Simulation summary

We ran DD-PBE0 on HSE06 geometries on the $\mathrm{Al_{Ga}}$–$\mathrm{Fe_{Ga}}$ pair in wurtzite gallium mononitride (charge 0, spin 5/2, about C1 symmetry, nucleus: Ga with 4 N at 1.94 to 1.95 Å, 3.18 Å from the atom with the most spin, the lower in isotropic coupling's size of 2 such) (remark: the isotropic part lacks core polarization) and found that its A$_{iso}$(⁶⁹Ga) is 6.69 MHz and its ⁶⁹Ga anisotropic hyperfine parameter b (A∥ = a + 2b) is 1.05 MHz.